Simulation summary

At the optB88-vdW level, the (010) surface of Pd4Cu3In2 (C2/m) (6.0 Å film) (remark: doubtful) shows a density of states within about 0.2 eV of the Fermi level of 0.481 states/eV per atom.
At the PBEsol level, Hf6Si2P (P-62m) shows a lowest optical phonon at the zone centre (negative if imaginary) of 104.3 cm⁻¹.